Formula, System, Theory, Binding energy of the complex (positive = bound) for EF at midgap [eV], Binding energy of the complex (positive = bound) for EF at the CBM [eV], Binding energy of the complex (positive = bound) for neutral defects [eV]
monoclinic HfO2, Sc-on-Hf substitution adjacent to a Ti-on-Hf substitution (Sc_Hf–Ti_Hf), HSE06 hybrid DFT, 0.11, -0.34, 0.08